Within rev-vdW-DF2, the formation of cyclo[CCHCHCHCHCH]* and H* from C6H6* on the (10-15) surface of Ru (remark: this method missed its lab check) is found to have an activation barrier from the adsorbed reactant of 0.43 eV and an energy of the transition state relative to the gas-phase reactant of -2.10 eV.
Within optB88-vdW//rev-vdW-DF2, breakdown of SiH2N(CH3)2 already adsorbed on molybdenum (111) into N(CH3)2* and SiH2* (remark: the same calculation in rev-vdW-DF2 missed its lab check) is found to have an activation barrier from the adsorbed reactant of 0.60 eV.